DFT results

Task: estimate the r2SCAN+rVV10 result for the reaction Si3H8 → SiH(SiH3)2* + H* (opening one of the surface's Si-Si bonds) on Si(100)-(2×1) with H-Si-Si-H surface dimers (one H per dimer atom) (1.18 nm² periodic slab model).
Answer: length of the new Si-Si bond in the product 2.34 Å and length of the new H-Si bond in the product 1.49 Å